Calculated properties

Compound  Symmetry  System  Functional  Result
Al2NbO8V  F-43m  (1+1) SL  PET-MAD-S 1.6 (machine-learned potential)  G_Hill 60.42 GPa; Hill Young's modulus EH 164.1 GPa; maximum phonon frequency at Γ (simulation cell) 1053 1/cm; Poisson's ratio (Voigt–Reuss–Hill average) 0.358; vL (polycrystal) 8.394 km s⁻¹; vt (polycrystal) 3.944 km s⁻¹
Co3NiSr4  Pmm2  -  MACE-MPA-0 (machine-learned potential)  G_Hill 16.63 GPa; Hill Young's modulus EH 42.32 GPa; maximum phonon frequency at Γ (simulation cell) 239.7 1/cm; Poisson's ratio (Voigt–Reuss–Hill average) 0.272; vL (polycrystal) 3.422 km s⁻¹; vt (polycrystal) 1.914 km s⁻¹
Co2MgNi2Zr  Imm2  (1+1) SL  PBEsol  G_Hill 83.41 GPa; Hill Young's modulus EH 215.4 GPa; maximum phonon frequency at Γ (simulation cell) 353.2 1/cm; Poisson's ratio (Voigt–Reuss–Hill average) 0.291; vL (polycrystal) 6.128 km s⁻¹; vt (polycrystal) 3.325 km s⁻¹
FeNi4Pd  P-3m1  (1+1) SL  EAM (force field)  G_Hill 58.59 GPa; Hill Young's modulus EH 155.8 GPa; single-crystal elastic constant C11 256.4 GPa; single-crystal elastic constant C12 112.6 GPa; single-crystal elastic constant C13 89.13 GPa; single-crystal elastic constant C33 273.7 GPa
CGa2GeTi4  P-3m1  (1+1) SL  SevenNet-0 (machine-learned potential)  G_Hill 40.82 GPa; Hill Young's modulus EH 110.4 GPa; maximum phonon frequency at Γ (simulation cell) 539.1 1/cm; Poisson's ratio (Voigt–Reuss–Hill average) 0.352; vL (polycrystal) 5.624 km s⁻¹; vt (polycrystal) 2.686 km s⁻¹
TaVCo2Ni2Si6  Pm  1 + 1 superlattice  SevenNet-l3i5 (machine-learned potential)  G_Hill 34.61 GPa; Hill Young's modulus EH 97.46 GPa; Poisson's ratio (Voigt–Reuss–Hill average) 0.408; vL (polycrystal) 5.885 km s⁻¹; vt (polycrystal) 2.320 km s⁻¹; Debye temperature (elastic) 327.3 K
AgCd2Li2  P4/m  (1+1) SL  PET-MAD-S 1.6 (machine-learned potential)  G_Hill 15.20 GPa; Hill Young's modulus EH 40.64 GPa; Poisson's ratio (Voigt–Reuss–Hill average) 0.337; vL (polycrystal) 3.082 km s⁻¹; vt (polycrystal) 1.528 km s⁻¹; Debye temperature (elastic) 196.0 K
Y6AsPTe4  P2/m  1 + 1 superlattice  MACE-MPA-0 (machine-learned potential)  G_Hill 34.90 GPa; Hill Young's modulus EH 88.73 GPa; Poisson's ratio (Voigt–Reuss–Hill average) 0.271; vL (polycrystal) 4.370 km s⁻¹; vt (polycrystal) 2.449 km s⁻¹; Debye temperature (elastic) 269.4 K
Ge4Ta2TiV4Zr  Pmm2  (1+1) SL  PET-OMat-S (machine-learned potential)  G_Hill 68.65 GPa; Hill Young's modulus EH 181.2 GPa; Poisson's ratio (Voigt–Reuss–Hill average) 0.320; vL (polycrystal) 5.443 km s⁻¹; vt (polycrystal) 2.801 km s⁻¹; Debye temperature (elastic) 372.6 K
Ga2VPO8  P-4  1 + 1 superlattice  PBEsol  G_Hill 11.42 GPa; Hill Young's modulus EH 27.82 GPa; median of the energy distribution of optical transitions 7.824 eV; Poisson's ratio (Voigt–Reuss–Hill average) 0.218; vL (polycrystal) 3.327 km s⁻¹; vt (polycrystal) 1.997 km s⁻¹
CaRhSi  P4/nmm  -  PET-OMat-S (machine-learned potential)  G_Hill 42.65 GPa; Hill Young's modulus EH 103.9 GPa; single-crystal elastic constant C11 152.0 GPa; single-crystal elastic constant C12 55.04 GPa; single-crystal elastic constant C13 39.25 GPa; single-crystal elastic constant C33 56.59 GPa
BiNaSrZn  F-43m  -  PET-MAD-S 1.6 (machine-learned potential)  G_Hill 9.72 GPa; Hill Young's modulus EH 25.96 GPa; single-crystal elastic constant C11 43.77 GPa; single-crystal elastic constant C12 17.43 GPa; single-crystal elastic constant C44 7.93 GPa; maximum phonon frequency at Γ (simulation cell) 134.2 1/cm
YPtSiGe  C2/m  2 + 2 superlattice  PET-OMAD-S (machine-learned potential)  G_Hill 36.83 GPa; Hill Young's modulus EH 100.1 GPa; Poisson's ratio (Voigt–Reuss–Hill average) 0.359; vL (polycrystal) 4.391 km s⁻¹; vt (polycrystal) 2.062 km s⁻¹; Debye temperature (elastic) 261.5 K
AlAuPt  Cmmm  (1+1) SL  PET-OMat-S (machine-learned potential)  G_Hill 28.85 GPa; Hill Young's modulus EH 81.14 GPa; Poisson's ratio (Voigt–Reuss–Hill average) 0.406; vL (polycrystal) 3.539 km s⁻¹; vt (polycrystal) 1.406 km s⁻¹; Debye temperature (elastic) 188.6 K
NOTi2  P-62m  (1+1) SL  SevenNet-l3i5 (machine-learned potential)  G_Hill 88.14 GPa; Hill Young's modulus EH 225.9 GPa; single-crystal elastic constant C11 326.4 GPa; single-crystal elastic constant C12 201.2 GPa; single-crystal elastic constant C13 49.11 GPa; single-crystal elastic constant C33 323.4 GPa
C2NbV  Pmmn  (2+2) SL  SevenNet-l3i5 (machine-learned potential)  G_Hill 138.8 GPa; Hill Young's modulus EH 360.9 GPa; Poisson's ratio (Voigt–Reuss–Hill average) 0.300; vL (polycrystal) 8.486 km s⁻¹; vt (polycrystal) 4.536 km s⁻¹; Debye temperature (elastic) 692.6 K
Pd4AgAuSn2  P4/mmm  1 + 1 superlattice  PET-MAD-S 1.6 (machine-learned potential)  G_Hill 19.04 GPa; Hill Young's modulus EH 54.32 GPa; Poisson's ratio (Voigt–Reuss–Hill average) 0.427; vL (polycrystal) 3.550 km s⁻¹; vt (polycrystal) 1.270 km s⁻¹; Debye temperature (elastic) 167.0 K
MgSiAsP  P-4  2 + 2 superlattice  PET-MAD-S 1.6 (machine-learned potential)  G_Hill 33.41 GPa; Hill Young's modulus EH 85.77 GPa; Poisson's ratio (Voigt–Reuss–Hill average) 0.283; vL (polycrystal) 6.105 km s⁻¹; vt (polycrystal) 3.356 km s⁻¹; Debye temperature (elastic) 396.6 K
Gd2KRbS2Se2  P2/m  (1+1) SL  MACE-MPA-0 (machine-learned potential)  G_Hill 22.45 GPa; Hill Young's modulus EH 55.32 GPa; maximum phonon frequency at Γ (simulation cell) 224.5 1/cm; Poisson's ratio (Voigt–Reuss–Hill average) 0.232; vL (polycrystal) 3.731 km s⁻¹; vt (polycrystal) 2.203 km s⁻¹
Eu2Li2Te2HF  P21/m  2 + 2 superlattice  r2SCAN  G_Hill 26.25 GPa; Hill Young's modulus EH 64.55 GPa; largest local spin magnetic moment μ_spin 6.831 Bohr magnetons; Poisson's ratio (Voigt–Reuss–Hill average) 0.230; vL (polycrystal) 3.598 km s⁻¹; vt (polycrystal) 2.131 km s⁻¹
PdPtSb2Yb2  P-4m2  (1+1) SL  SevenNet-l3i5 (machine-learned potential)  G_Hill 25.50 GPa; Hill Young's modulus EH 68.68 GPa; Poisson's ratio (Voigt–Reuss–Hill average) 0.346; vL (polycrystal) 3.267 km s⁻¹; vt (polycrystal) 1.583 km s⁻¹; Debye temperature (elastic) 183.0 K
In2BrCl  P4/mmm  1 + 1 superlattice  PET-OMat-S (machine-learned potential)  G_Hill 4.97 GPa; Hill Young's modulus EH 13.55 GPa; Poisson's ratio (Voigt–Reuss–Hill average) 0.362
ordered CdSe0.5S0.5  P3m1  (1+1) SL  r2SCAN  G_Hill 15.69 GPa; Hill Young's modulus EH 43.05 GPa; Poisson's ratio (Voigt–Reuss–Hill average) 0.372; vL (polycrystal) 3.872 km s⁻¹; vt (polycrystal) 1.748 km s⁻¹; Debye temperature (elastic) 195.2 K
AlAu2Sc4Zn  R-3m  -  MACE-MPA-0 (machine-learned potential)  G_Hill 35.80 GPa; Hill Young's modulus EH 93.27 GPa; single-crystal elastic constant C11 141.1 GPa; single-crystal elastic constant C12 58.09 GPa; single-crystal elastic constant C13 38.17 GPa; single-crystal elastic constant C33 157.4 GPa